Computed values

Formula & Symmetry & Method & Volume [Å³ per atom] \\
\hline
ZrFe$_4$B (zirconium iron boride) & P6/mmm, #191 & r²SCAN & 12.3 \\
Ca-Rh-Cu compound CaRh$_2$Cu$_4$ & I4/mmm, #139 & r²SCAN & 14.6 \\